With DFT (r2SCAN), we obtain for Nb_Pb in α-lead dioxide (25% Nb doping) a lattice constant a of 5.091 Å, a lattice constant b of 5.932 Å, a lattice constant c of 5.393 Å, a mean distance from the doped site to its 6 nearest neighbours of 2.027 Å and a change in volume per atom of -1.031 %.
Calculations on Ca_Ag in AgLaOSe [P4/nmm, #129] (1/8 substitution) with DFT (LDA) (remark: doubtful: it includes the strain energy of another functional's geometry) yield a substitution energy of -1.33 eV.
Calculations on the (110) surface of CaYPt₂ intermetallic [Fm3̄m, #225] (9.7 Å thick film) with HSEsol yield a work function of 3.14 eV.
Calculations on Ga_Mn× in MnCo₄Ga₃ intermetallic [Pmmm, #47] (periodic cell with 32 atoms) with DFT (r2SCAN) (remark: doubtful) yield a mean outward shift of the defect site's first shell of neighbours of -0.015 Å and a largest shift of a host atom of 0.044 Å.
Calculations on V_In× (next to 2 As and 2 P) in ordered In₀.₇₅Ga₀.₂₅P₀.₂₅As₀.₇₅ [P1, #1] (relative to the pure elements, supercell of 32 atoms) with hybrid DFT (HSE06) (remark: doubtful: it includes the strain energy of another functional's geometry) yield a formation energy of 4.77 eV.
Calculations on Pd₂AuSn₄ intermetallic [C2/m, #12] with DFT-PBEsol yield a density of states within about 0.4 eV of the Fermi level of 0.360 states/eV per atom.
Calculations on Sbᵢ× in CsKAgSb (cesium potassium silver antimonide) [P2₁/m, #11] (periodic cell with 32 atoms) with BEEF-vdW yield a net spin moment of the cell of 1 μB and a largest spin moment on one atom of 0.141 μB.
Calculations on C substituting for N (site 1 of 8) in Sc2InAlN4 [Pmm2] (12.5% C) with DFT (r2SCAN) yield a lattice constant a of 3.142 Å, a lattice constant b of 4.506 Å, a lattice constant c of 12.66 Å, a mean distance from the doped site to its 6 nearest neighbours of 2.245 Å and a change in volume per atom of 1.338 %.
Calculations on the (110) surface of RhGaSb (rhodium gallium antimonide) [F4̄3m, #216] (8.6 Å thick film) with DFT (r2SCAN) yield a surface energy of 0.92 J/m².
Calculations on ordered Sn₀.₈Ge₀.₂Te [R3̄m, #166] with mBEEF (remark: doubtful: it includes the strain energy of another functional's geometry) yield a formation energy of -0.18 eV per atom.
Calculations on Ag_Mg in MgLaCuZn intermetallic [F4̄3m, #216] (1/8 substitution) with HSEsol yield a density of states within about 0.4 eV of the Fermi level of 0.450 states/eV per atom.
Calculations on Nb₅In₂ intermetallic [C2/m, #12] with DFT-PBEsol yield a density of states within about 0.2 eV of the Fermi level of 0.896 states/eV per atom, a shear modulus (Hill average) of 56.46 GPa, a Young's modulus (Hill average) of 151.2 GPa, a Poisson's ratio (Hill average) of 0.339, a longitudinal speed of sound in a polycrystal of 5.106 km/s and a transverse speed of sound in a polycrystal of 2.518 km/s.
With MACE-MPA-0 (machine-learned potential), we obtain for VNiGa₂ intermetallic [P4/mmm, #123] a shear modulus (Hill average) of 51.96 GPa, a Young's modulus (Hill average) of 137.5 GPa, an elastic constant C11 of 223.2 GPa, an elastic constant C12 of 71.00 GPa, an elastic constant C13 of 108.1 GPa and an elastic constant C33 of 152.2 GPa.
With hybrid DFT (HSE06), we obtain for V_Br× in Cs₂NaFeBr₆ (cesium sodium iron bromide) [I4/mmm, #139] (periodic cell with 30 atoms) (remark: not the ground state) a computed gap between filled and empty levels of 0.747 eV, a net spin moment of the cell of 14 μB and a largest spin moment on one atom of 4.120 μB.
Calculations on Y₂RuNi intermetallic [P4/mmm, #123] with TM yield a density of states within about 0.4 eV of the Fermi level of 0.482 states/eV per atom.
Calculations on MgTi₂Ir₂ intermetallic [P4/mbm, #127] with hybrid DFT (HSE06) (remark: doubtful: it includes the strain energy of another functional's geometry) yield a formation energy of -0.81 eV per atom.
Calculations on the (100) surface of Cu₂InSn intermetallic [Pmmn, #59] (4.1 Å thick film) with SevenNet-l3i5 (machine-learned potential) yield a surface energy of 0.73 J/m².
With hybrid DFT (HSE06), we obtain for Mg₃Au₂In intermetallic [Pmc2₁, #26] a density of states within about 0.4 eV of the Fermi level of 0.252 states/eV per atom.
Calculations on the (001) surface of CrPdAs (chromium palladium arsenide) [Pnma, #62] (3.8 Å thick film) with PBEsol+SOC yield a density of states within about 0.2 eV of the Fermi level of 0.763 states/eV per atom, a largest spin moment on one atom of 3.311 μB and a largest orbital moment on one atom, in size of 0.023 μB.
With HISS, we obtain for the (010) surface of Sc2IrCoGa4 [Amm2] (10.2 Å film) (remark: doubtful: it includes the strain energy of another functional's geometry) a surface energy of 1.84 J/m².
Calculations on the (010) surface of CaYIr₂Ga intermetallic [Imm2, #44] (8.6 Å thick film) with r²SCAN+D3(BJ) yield a surface energy of 1.76 J/m².
Calculations on a (112̄0)-oriented AlZr₄C₂Sb surface [P6̄m2, #187] (8.3 Å thick film) with DFT (r2SCAN) yield a surface energy of 1.76 J/m².
With DFT (r2SCAN), we obtain for a neutral Te vacancy (next to 3 Cd and 1 Hg) in Cd3Hg2Te5 [Cm] (30-atom cell, from the pure elements) a formation energy of 1.93 eV.
With SevenNet-l3i5 (machine-learned potential), we obtain for Cu₂ZnAl₂ intermetallic [Pmmn, #59] a volume of 14.8 Å³ per atom.